| formula | symmetry | case | theory | remark | result |
|---|---|---|---|---|---|
| Ag₂InGaTe₂Se₂ | C2, monoclinic | holes | HSE06 with spin–orbit coupling | - | maximum S²σ/τ at 300 K 6.2 ×10¹⁰ W/(m K² s); maximum S²σ/τ at 600 K 19 ×10¹⁰ W/(m K² s); maximum S²σ/τ at 900 K 32 ×10¹⁰ W/(m K² s) |
| rubidium magnesium trichloride | P6₃/mmc, hexagonal | - | r2SCAN+rVV10 | without LO-TO splitting | highest-frequency Γ mode without LO–TO splitting 375 cm-1 |
| NiAs-type nickel polonide | - | - | PBEsol with spin–orbit coupling | - | EPC constant λ 0.43; percentage of the electron-phonon coupling constant λ from the three lowest branches 32 %; T_c 0.34 K; anisotropic T_c 0.43 K; McMillan superconducting critical temperature 0.39 K; Tc (Allen-Dynes) 0.40 K |
| Cu₂MgSnTe₄ | I4̄, tetragonal | - | r2SCAN+rVV10 | - | energy above the convex hull 30 meV per atom; cohesive energy 3.30 eV per atom; crystal density 5.50 g cm⁻³; formation energy with SOC -0.346 eV per atom |